DFT results

platinum telluride Pt₃Te₈ in R3̄, (022̄1) slab
functional: r2SCAN+rVV10
surface energy σ: 0.52 J m-2

cubic InP in F4̄3m, sulfur at the phosphorus position
functional: a hydrogen-like model (on r2SCAN+rVV10's band mass)
remark: a hydrogen-like estimate
donor level below the CBM (HSE06): 0.01 eV
depth of the deepest CTL from the closest band edge (HSE06 hybrid functional): 0.01 eV

LiMgInSe3 in Cm
functional: r2SCAN+rVV10
D_calc: 4.09 g/cm3
energy relative to the most stable decomposition products: 21 meV atom⁻¹
crystal binding energy relative to isolated atoms: 3.52 eV/atom

LiNdS2 in I41/amd
functional: r2SCAN+rVV10
volume: 22.3 A^3/atom

nickel rhodium titanium oxide Ni₈Rh₁₅TiO₃₂ in Cm
functional: r2SCAN+U
remark: the magnetic order is undecided
net magnetization: 0.20 μB/atom

calcium rhodium silicide Ca₂Rh₁₂Si₇ in P6̄
functional: r2SCAN meta-GGA
G: 78 GPa
Young's modulus E: 207 GPa

zinc beryllium sulfide Zn₃BeS₄ in R3m
functional: DD-RSH-CAM with spin-orbit coupling
calculated energy gap: 4.51 eV

intermetallic Y₃Cu₂Al₇ in R3̄m, (101̄1) slab
functional: r2SCAN meta-GGA
surface energy σ: 1.42 J m-2

CuSCN in P63mc, Sb on S's site
functional: r2SCAN, against HSE06's band edges
EC − ED: 2.65 eV
acceptor energy level EA measured from the top of the valence band: 1.39 eV
ionization energy of the deepest defect level, measured from the nearer band edge: 1.39 eV

Pd4S in P-421c, (102) surface
functional: RPBE
surface energy σ: 0.80 J m-2

V2Cu in Immm
functional: r2SCAN meta-GGA
G: 66 GPa
Young's modulus E: 172 GPa

La3Pt2 in R-3
functional: r2SCAN+rVV10
E_form: -1.03 eV/atom

ZnAl₂O₄ spinel in Fd3̄m, (100) slab
functional: r2SCAN+rVV10
electron affinity (semilocal DFT): 1.78 eV
semi-local DFT ionization potential (IP): 6.55 eV

indium telluride In₇Te₁₀ in R32, hydrogen interstitial defect
functional: the study of a defect in HSE06 (with r2SCAN+rVV10's lattice and size correction)
donor level below the CBM (HSE06): 0.41 eV
defect acceptor ionization energy EA − EV calculated with HSE06: 1.37 eV
depth of the deepest CTL from the closest band edge (HSE06 hybrid functional): 0.41 eV
E_f(H_i⁺, EF = E_VBM) from HSE06 referenced to H₂(g): 0.37 eV

intermetallic Ni₃Pt₂Sn₄ in P3m1
functional: r2SCAN meta-GGA
incompressibility: 140 GPa

Sr₃SiO₅ in P4/ncc
functional: an estimate of Ce³⁺'s light (r2SCAN+U ΔSCF and a learned potential's force constants, scaled to measurement)
estimated Ce³⁺ 5d–4f photoluminescence (PL) energy: 2.58 eV